With DFT-r2SCAN, we obtain for an O atom (bonded to 1 Ga and 2 Zn; 3.07 Å from the defect) at an O vacancy (charge +2; the missing O was bonded to 2 Ga and 1 Zn; nearest metals Zn at 2.8 Å, Ga at 3.0 Å, Ga at 3.1 Å, Ga at 3.1 Å and Zn at 3.1 Å) in a-InGaZnO4 (low density, 5.24 g/cc) (remark: not checked against measurements; a learned potential made the glass; includes a lasting rearrangement of the glass; without the cell's charged background, about 0.2 eV higher per unit of positive charge; with the core hole its sign may differ) an initial-state O 1s binding-energy shift (relative to its element's mean in the defect-free film) of 0.07 eV and an initial-state O 1s binding-energy shift (relative to the same atom without the defect) of 0.03 eV.